DFT results

Calculations on the reaction O-H* + AlMe2(OiPr) → O-AlMe(OiPr)* + CH4 (first ligand exchange) on amorphous InGaZnO$_4$ surface with 6.9 OH groups per square nanometer (1.16 nm² cell) with r2SCAN+rVV10 (remark: one patch of a glass that a learned potential made) yield an energy of the slab's highest occupied state with respect to vacuum prior to reaction of -5.86 eV, a vacuum-referenced LUMO level of the slab prior to the reaction of -3.99 eV, a slab HOMO energy vs. vacuum after reaction (any gas-phase product removed) of -5.75 eV and a slab ε$_{LUMO}$ referenced to the vacuum level (after the step, any evolved gas removed) of -3.94 eV.